DFT results

Task: estimate the DFT-PBEsol result for nickeline (nickel arsenide) in P63/mmc, no. 194 (+0.75% uniaxial strain along [0001]).
Answer: density of states N(E) averaged over approximately E_F ± 0.2 eV 0.541 states/eV per atom, average Fermi velocity 5.851 10⁵ m/s, Drude plasma energy ħω_p averaged over directions 6.579 eV, free-carrier plasma energy in the ab plane 6.542 eV, ω_p ∥ c 6.652 eV and mean ρ_0 × λ over crystal directions 8.119 10⁻¹⁶ Ω m²